tetragonal Ca2MgN2 (I4/mmm) by HSE06 => computed bandgap energy 0.4 eV
orthorhombic CaHf2O5 (Cmcm) by PBE => magnetization M 0.0 μB per atom
tetragonal Co2NiB (I-4) by r²SCAN => density ρ 8.44 g/cc, cohesive energy 5.20 eV atom⁻¹, electronic density of states at the Fermi level N(EF) 0.631 per eV per atom
tetragonal LiCuSe (P4/nmm) by r²SCAN => density ρ 5.25 g/cc, cohesive energy 3.43 eV atom⁻¹
orthorhombic DyRuSi (Pnma) by PBE (remark: 4f moments left out) => magnetization M 0.0 μB per atom
monoclinic Rh7Ga3 (C2/m) by PBE => formation energy from the elements -0.4 eV atom⁻¹
orthorhombic LiAlSi2N4 (Pmn2_1) by PBE => magnetization M 0.0 μB per atom
cubic Tl3VO4 (I-43m) by r2SCAN+rVV10 => density ρ 8.15 g/cc, cohesive energy 4.54 eV atom⁻¹